[PBEsol] Ga4AlN2As3 (space group R3m, #160): bulk elastic modulus = 91 GPa
[r²SCAN-L] Re3Sn (space group Pm-3n, #223): volume per atom = 16.2 Å³/atom
[PET-OMat-S (machine-learned potential)] Mg6TlGaN (space group F-43m, #216): G_H = 26.73 GPa, VRH Young's modulus = 67.94 GPa, max. Γ phonon freq. (computed cell) = 438.9 cm⁻¹, mixing energy relative to Mg6Tl2N and Mg6Ga2N in the Fm-3m structure = 6.932 meV atom⁻¹, ν (Hill average) = 0.271, polycrystalline P-wave velocity = 4.483 km s⁻¹
[r²SCAN-L] PbTiO3 (space group P21/m), -1.5% biaxial strain in the (100) plane: ΔE vs. the undeformed cell = 2.426 meV atom⁻¹, average in-plane stress (tensile positive) = -1.137 GPa
[r²SCAN] TaGeSi (space group Fdd2), on the lattice of MoGeSi: room-temperature resistivity = 22.0 micro-ohm cm; vs experimental value: unstrained TaGeSi (P6222): resistivity = 60 μΩ cm (298 K)
[HSEsol] Cu7AgO4 (space group C2/m, #12): computed band gap = 1.80 eV
[optB86b-vdW] Sc4P3Se (space group Pm-3m): DOS within ~0.2 eV of E_F = 0.212 states/eV per atom
[PBEsol] MoRh2Al3 (space group P4/mmm, #123): volume per atom = 13.7 Å³/atom